Ga$_{2}$Co$_{3}$Fe(110) surface (No. 123), 6.0 Å film by DFT (PBEsol) -> work function Φ 4.93 eV
Zn$_{3}$Sc$_{2}$Si (No. 69) by HSE06 hybrid DFT -> near-Fermi-level density of states (DOS, window half-width ≈ 0.4 eV) 0.445 states/eV per atom